| compound | space group | system | theory | remark | shortest S-Ni distance [Å] | distance of S from the nearest ideal Ni site [Å] |
|---|---|---|---|---|---|---|
| Ni3Al | Pm-3m, #221 | S interstitial defect, lowest-energy site, S coordinated by 6 Ni | r2SCAN | run without spin, though r2SCAN would give the crystal moments | 2.00 | 1.76 |